{"formula": "Sc3SbTe2", "sg": "Immm", "case": "(105) surface", "xc": "r2SCAN+rVV10", "surface energy [J m⁻²]": 0.70}
{"formula": "MgCN2", "sg": "I-42d", "case": "(110) surface", "xc": "r2SCAN+rVV10", "surface energy [J m⁻²]": 0.62}
{"formula": "SnCu6Y18Si5S42(0001) slab", "sg": "R3, no. 146", "xc": "DFT (r2SCAN)", "remark": "may be polar", "surface energy [J m⁻²]": 0.81}
{"formula": "BiAuPd2(211) slab", "sg": "P4/mmm, no. 123", "xc": "r2SCAN+rVV10", "surface energy [J m⁻²]": 0.99}
{"formula": "Nb3B2(310) slab", "sg": "P4/mbm, no. 127", "xc": "DFT-PBEsol", "surface energy [J m⁻²]": 3.56}
{"formula": "Nb2SrO4(010) slab", "sg": "Pbcm, no. 57", "xc": "DFT (r2SCAN)", "surface energy [J m⁻²]": 1.17}
{"formula": "Ca2Pd3", "sg": "Cmce", "case": "(021) surface", "xc": "DFT (r2SCAN)", "surface energy [J m⁻²]": 0.95}
{"formula": "CuSi15N32", "sg": "R-3", "case": "(11-1) surface", "xc": "DFT (r2SCAN)", "surface energy [J m⁻²]": 2.27}
{"formula": "Hf3ScS6(001) slab", "sg": "C2/m, no. 12", "xc": "r2SCAN+rVV10", "surface energy [J m⁻²]": 0.92}
{"formula": "SnS2 (tin disulfide)", "sg": "Fd-3m, no. 227", "case": "(100)-oriented surface", "xc": "DFT (r2SCAN)", "surface energy [J m⁻²]": 0.39}
{"formula": "AgCuCa3(100) slab", "sg": "P21/m, no. 11", "xc": "DFT (r2SCAN)", "surface energy [J m⁻²]": 0.59}
{"formula": "BaTe2 (barium ditelluride)", "sg": "I4/mcm, no. 140", "case": "(101)-oriented surface", "xc": "r2SCAN+rVV10", "surface energy [J m⁻²]": 0.53}
{"formula": "InY2(10-10) slab", "sg": "P63/mmc, no. 194", "xc": "DFT-PBEsol", "remark": "perhaps lowered by a distortion", "surface energy [J m⁻²]": 1.15}
{"formula": "Cu6Ge", "sg": "R-3m", "case": "(02-21) surface", "xc": "DFT (r2SCAN)", "surface energy [J m⁻²]": 1.51}
{"formula": "Na2SiP2", "sg": "Ibam", "case": "(010) surface", "xc": "DFT (r2SCAN)", "surface energy [J m⁻²]": 0.34}
{"formula": "Cu9SrSi2(312) slab", "sg": "I41/amd, no. 141", "xc": "DFT (r2SCAN)", "surface energy [J m⁻²]": 1.40}